## CsIn3 (I-4m2, tetragonal)
derived from G0W0 from r²SCAN (with r²SCAN's spin-orbit coupling added) results
computed absolute offset from 0.95 eV of the G₀W₀ energy gap Eg including spin-orbit interaction: 0.70 eV